Simulation summary

With ωB97M(2)//PBE0-D3(BJ), we obtain for the gas-phase reaction GaCl2(NHMe) → GaHCl2 + HN=CH2 (remark: not checked against measurements) a HTS − H_reactants at 298 K, single step of 186.8 kJ/mol.
With CCSD(T)//PBE0-D3(BJ), we obtain for the gas-phase reaction AlH2(SMe) → AlH + MeSH (remark: not checked against measurements) a ΔH_rxn at 298 K of 219.1 kJ/mol.
With ωB97M-V//ωB97X-D3(BJ), we obtain for the GeF(NH2)2⁺ + NH2 dissociation channel of isolated GeF(NH2)3⁺ (remark: not checked against measurements) a 0 K dissociation energy of 1.68 eV.
With detailed balance with unit sticking on r²SCAN+rVV10//rev-vdW-DF2, we obtain for SiCl3CH2CHCH2/IrSi(011), Si-terminated, axes b < a < c (remark: the same calculation in rev-vdW-DF2 missed its lab check on binding energies) a log10(kd/s⁻¹) for desorption at 200 °C of 2.8, a log10(kd/s⁻¹) for desorption at 300 °C of 5.7 and a log10(kd/s⁻¹) for desorption at 400 °C of 7.6.
With LDA, we obtain for Ruddlesden-Popper Sr3Ti2O7 with 1 Pb for Sr in 2 formula units (stress-free, space group P1, the ideal Ruddlesden-Popper cell's axes a ≤ b) (remark: not checked against measurements; includes local shifts around the defects) an average polar displacement of Ti along a of 0.003 Å, an average polar displacement of Ti along b of 0.032 Å and an average polar shift of Ti in the c direction of 0.011 Å.
With transition-state theory on r²SCAN+rVV10, we obtain for the reaction APTES → Si(OEt)2(C3H8N)* + OEt* (APTES = (3-aminopropyl)triethoxysilane) on bare Ru(0001) (1.01 nm² cell, gas at 10 Pa) (remark: this method missed its lab check on sticking probabilities; crowded by its periodic images) a log10 A (s⁻¹), reaction from the adsorbed state, 250 °C of 10.8 and a lg(k/s⁻¹) for the reaction starting from the adsorbed state, 250 °C of 10.6.
With r²SCAN+rVV10, we obtain for the short-circuited Ag/o-Hf0.5Zr0.5O2/Ag heterostructure (polar Pca2_1 phase, all layers (111)-oriented) (6-cation-layer ordered-alloy film, fcc Ag coherently strained to it, single domain, atomically abrupt interfaces, cubic fluorite as the polarization reference, P pointing from layer 1 to the last layer) (remark: not checked against measurements; the electrode is strained by up to 6.6%; an electrode reconstructed) a mean QTAIM charge of the cations in cation plane 1 of 2.63 e, a mean QTAIM charge of the cations in cation plane 2 of 2.67 e, a mean QTAIM charge of the cations in cation plane 3 of 2.67 e, a mean QTAIM charge of the cations in cation plane 4 of 2.67 e, a mean QTAIM charge of the cations in cation plane 5 of 2.67 e and a mean QTAIM charge of the cations in cation plane 6 of 2.60 e.
Calculations on monoclinic ZrO2 of space group P21/c doped with Sc at a 3.12% cation-site fraction and F at a 1.56% anion-site fraction (zero pressure, one Zr31ScO63F SQS) with r2SCAN yield a direction-averaged clamped-strain static permittivity of 19.8, a smallest principal value of εr^S (static) of 16.5, an intermediate principal clamped static permittivity ε^S of 20.7 and a maximum principal value of the clamped static dielectric tensor (constant strain) of 22.3.
Calculations on substitutional Fe (FeGe) in diamond-cubic Ge (Fd-3m) (M_tot = 2 μ_B at q = 0, M_tot = 3 μ_B at q = -1, metastable state at q = -1) with HISS (remark: the spin is unsure; may be a broken-symmetry spin state; such values missed their lab check) yield a spectral width of the emission at T = 0 K (h⁺ capture, initial q = -1) of 0.04 eV.
Calculations on a 4-layer stack of BN in Ab Bc Ab Ba stacking (bottom-up stacking notation, uppercase anions) with optB86b-vdW (remark: not checked against measurements) yield a valence band edge Ev relative to the vacuum above the top surface of -6.009 eV and a conduction-band minimum (CBM) measured from the upper-surface vacuum level of -1.694 eV.
Calculations on the saddle point for the gas-phase Nb(CH3O)5 + SiH4 → Nb(CH3O)4(SiH3) + CH3OH silylation reaction (singlet PES) with ωB97X-D3(BJ) yield a magnitude of ν_imag of 1219 cm⁻¹, a r(Nb–H) for the extra bond linking the two reactants of 2.11 Å, a Nb-H MBO (additional reactant–reactant bond) of 0.16 and a net Hirshfeld charge on the first reactant moiety of 0.14 e.
With ωB97M-V//ωB97X-D3(BJ), we obtain for Br atom loss from gas-phase TeBr4⁻ to give TeBr3⁻ (remark: not checked against measurements) a 0 K dissociation energy of 1.36 eV.